Calculated properties

formula, case, method, remark, bond dissociation energy at 0 K [eV]
dissociation of TaF4Cl into TaF4 and Cl in the gas phase, -, r2SCAN-D4//ωB97X-D3(BJ), not checked against measurements, 4.39
dissociation of MgCl(NH2) into Mg(NH2) and Cl in the gas phase, -, ωB97M-V//ωB97X-D3(BJ), not checked against measurements, 4.94
gas-phase dissociation GeMe(SiH3) → GeMe + SiH3, -, PBE0-D3(BJ)//ωB97X-D3(BJ), not checked against measurements, 2.37
the gas-phase dissociation 4-CF3C6H4NH2 → C7H4F3 (SMILES FC(F)(F)c1cc[c]cc1) + NH2, parent molecule: 4-(trifluoromethyl)aniline, r2SCAN-D4//ωB97X-D3(BJ), not checked against measurements, 4.28
reaction YI2(OH)(g) → YI2(g) + OH(g), -, r2SCAN-D4//ωB97X-D3(BJ), not checked against measurements, 5.55
gas-phase dissociation Si(NH2)(NMe2)2 → Si(NMe2)2 + NH2, -, PBE0-D3(BJ)//ωB97X-D3(BJ), not checked against measurements, 2.58
dissociation of POI2 into PI2 and O in the gas phase, -, ωB97M-V//ωB97X-D3(BJ), not checked against measurements, 4.85
dissociation of CoCl2Br into CoClBr and Cl in the gas phase, -, CCSD(T)//ωB97X-D3(BJ), not checked against measurements; some of this molecule's thresholds have a large triples correction, 1.86
gas-phase dissociation ScH(vinyl)2 → Sc(vinyl)2 + H, -, B2GP-PLYP-D3(BJ)//ωB97X-D3(BJ), not checked against measurements, 3.18
gas-phase dissociation Mo(NtBu)2H → Mo(NtBu)2 + H, -, ωB97M-V//ωB97X-D3(BJ), not checked against measurements; a ground state's spin is unsure, 3.14
reaction Si(OH)4(g) → Si(OH)3(g) + OH(g), -, r2SCAN-D4//ωB97X-D3(BJ), not checked against measurements, 5.60
the gas-phase dissociation Rh(NH2)3 → Rh(NH2)2 + NH2, -, PBE0-D3(BJ)//ωB97X-D3(BJ), not checked against measurements, 2.86